Calculated properties

Cu3Mg2CdAs4 (space group P-42m, tetragonal); DFT-PBEsol; volumetric mass density 5.435 g/cc; ⟨dNN⟩ 2.498 Å; a-axis lattice constant 5.772 Å; lattice constant c 5.973 Å; average As-site bond length (6 nearest neighbors) 2.562 Å
Ge2OS (space group P-4m2, tetragonal); rev-vdW-DF2; volumetric mass density 4.433 g/cc; ⟨dNN⟩ 2.357 Å; a-axis lattice constant 4.136 Å; lattice constant c 4.233 Å; average Ge-site bond length (4 nearest neighbors) 2.357 Å
ordered SnTe0.25S0.75Se (space group P3m1, trigonal); DFT-PBEsol; volumetric mass density 5.482 g/cc; ⟨dNN⟩ 2.660 Å; a-axis lattice constant 7.571 Å; lattice constant c 6.190 Å; average Sn-site bond length (6 nearest neighbors) 2.690 Å
Mn3Co3Ni2N2 (space group P4mm, tetragonal); DFT-PBEsol; volumetric mass density 7.990 g/cc; ⟨dNN⟩ 1.986 Å; a-axis lattice constant 3.692 Å; lattice constant c 7.425 Å
zinc tin nitride (ZnSnN2) (space group Cm, monoclinic); DFT (r2SCAN); volumetric mass density 6.461 g/cc; ⟨dNN⟩ 2.044 Å
c-boron nitride; DFT-PBEsol; volumetric mass density 3.510 g/cc; ⟨dNN⟩ 1.562 Å; a-axis lattice constant 3.608 Å; minimum pair distance r_min around B sites 1.562 Å [expt.: density = 3.47 g/cm³ (zinc blende (c-BN)), a = 3.615 Å (cubic (fcc))]
ordered Mg0.5Zn0.5Se (space group P3m1, trigonal), P3m1 ordering, 38% unlike pairs; DFT-PBE; volumetric mass density 4.081 g/cc; ⟨dNN⟩ 2.513 Å; a-axis lattice constant 4.139 Å; lattice constant c 27.16 Å
Zr10AlGaSb6 (space group P-31m); DFT (r2SCAN); volumetric mass density 7.574 g/cc; ⟨dNN⟩ 2.864 Å; a-axis lattice constant 8.685 Å; lattice constant c 5.839 Å; average Sb-site bond length (9 nearest neighbors) 3.043 Å